crystal & symmetry & system & theory & remark & result \\
\hline
SrPt3Ga2 & P6/mmm & - & LDA & - & density of states N(E) averaged over approximately E$_{F}$ ± 0.2 eV 0.247 states/eV per atom \\
TiLiB & Cmcm & - & PBEsol & - & volume 12.9 Å³ per atom \\
Fe2Pd3Au & P4/mmm & - & HSE06 & - & volume 15.1 Å³ per atom \\
AlScIn$_{2}$N$_{4}$ & Cmmm & - & WC & - & volume 11.4 Å³ per atom \\
SnGe & R$\bar{3}$m & ε$_{biax}$ = +2% in the (0001) plane & SCAN & - & density of states N(E) averaged over approximately E$_{F}$ ± 0.2 eV 0.174 states/eV per atom; mean magnitude of the group velocity on the Fermi surface 5.113 10⁵ m/s \\
ZnPd2In & Fm-3m & - & PET-OMAD-S (machine-learned potential) & without LO-TO splitting & highest-frequency Γ mode without LO–TO splitting 177 cm^-1 \\
GaAl$_{2}$N$_{3}$ & Imm2 & +0.75% axial strain in the [001] direction & PBEsol & - & static relative permittivity 9.0 \\
CdHgZn$_{2}$S$_{4}$ & Cm & 4 GPa & PBEsol & without LO-TO splitting & highest-frequency Γ mode without LO–TO splitting 342 cm^-1 \\
Lu$_{2}$SbTe & P4/mmm & - & HSE06 & - & calculated E$_{g}$ 0.00 eV \\
CdPbSSe & P3m1 & - & r²SCAN+rVV10 & - & ΔE$_{f}$ -0.60 eV/atom \\
Rb$_{2}$AuH$_{5}$ & I4mm & - & PBEsol+D3 & - & elastic modulus C$_{33}$ 24.18 GPa; elastic modulus C$_{44}$ 7.75 GPa; Hill-averaged Poisson ratio 0.307; polycrystalline longitudinal sound velocity 2.463 km/s; transverse wave speed c$_{T}$ in a polycrystalline solid 1.299 km/s; θ$_{D}$^el 163.6 K \\
Cu2GeS3 & Imm2 & +2.4% uniaxial strain along [001] & r2SCAN & - & volume 18.4 Å³ per atom \\
Pb$_{2}$HgS$_{2}$Se & P1 & - & HSE06 & - & calculated E$_{g}$ 1.17 eV \\
Fe$_{4}$Co$_{5}$ & I4/mmm & - & PBEsol & - & ΔE$_{f}$ 0.04 eV/atom \\
K$_{2}$InH$_{5}$ & P4/mmm & - & SevenNet-0 (machine-learned potential) & - & elastic modulus C$_{44}$ 13.31 GPa; Hill-averaged Poisson ratio 0.254; polycrystalline longitudinal sound velocity 3.520 km/s; transverse wave speed c$_{T}$ in a polycrystalline solid 2.022 km/s; θ$_{D}$^el 260.5 K \\
HfTi$_{2}$MoN$_{4}$ & P3m1 & - & MACE-MPA-0 (machine-learned potential) & - & ΔE$_{f}$ -1.34 eV/atom \\